Computed values

1. HfNiP (Pnma): r²SCAN ρ_calc 10.84 g/cm3, formation energy with respect to competing phases 47 meV atom⁻¹, crystal binding energy relative to isolated atoms 5.91 eV/atom, DOS at the Fermi level 0.44 per eV per atom
2. L12 PdCu3 (Pm-3m): r²SCAN ρ_calc 9.96 g/cm3, formation energy with respect to competing phases -11 meV atom⁻¹, crystal binding energy relative to isolated atoms 4.04 eV/atom, DOS at the Fermi level 0.37 per eV per atom
3. Cs2CaSnH6 (P4mm): r²SCAN ρ_calc 3.37 g/cm3, crystal binding energy relative to isolated atoms 2.29 eV/atom
4. Na5LuMo4O16 (I4_1/a): r²SCAN ρ_calc 4.27 g/cm3, formation energy with respect to competing phases -5 meV atom⁻¹, crystal binding energy relative to isolated atoms 5.40 eV/atom
5. TiNbSn (Pnma): r²SCAN ρ_calc 7.70 g/cm3, formation energy with respect to competing phases 13 meV atom⁻¹, crystal binding energy relative to isolated atoms 5.08 eV/atom, DOS at the Fermi level 0.45 per eV per atom
6. SrPbO2 (P21/m): rev-vdW-DF2 ρ_calc 6.92 g/cm3, formation energy with respect to competing phases 24 meV atom⁻¹
7. BaAg2As2 (I4/mmm): r²SCAN+rVV10 ρ_calc 7.23 g/cm3, formation energy with respect to competing phases 15 meV atom⁻¹, crystal binding energy relative to isolated atoms 3.52 eV/atom, DOS at the Fermi level 0.33 per eV per atom
8. BaCu4As2 (Cmmm): r²SCAN+rVV10 ρ_calc 7.08 g/cm3, formation energy with respect to competing phases 22 meV atom⁻¹, crystal binding energy relative to isolated atoms 3.98 eV/atom, DOS at the Fermi level 0.39 per eV per atom
9. Th2CoAl3 (R-3m): r²SCAN ρ_calc 8.30 g/cm3, formation energy with respect to competing phases 111 meV atom⁻¹, crystal binding energy relative to isolated atoms 4.92 eV/atom, DOS at the Fermi level 0.60 per eV per atom
10. TmPt4Al (P4/mmm), NSP calculation: r²SCAN ρ_calc 16.98 g/cm3, DOS at the Fermi level 0.195 per eV per atom
11. Re3Tc (P6_3/mmc): LDA ρ_calc 19.20 g/cm3, DOS at the Fermi level 0.82 per eV per atom
12. RaCu6Sn2 (P4/mmm): r²SCAN ρ_calc 7.87 g/cm3, formation energy with respect to competing phases 141 meV atom⁻¹, crystal binding energy relative to isolated atoms 3.55 eV/atom, DOS at the Fermi level 0.33 per eV per atom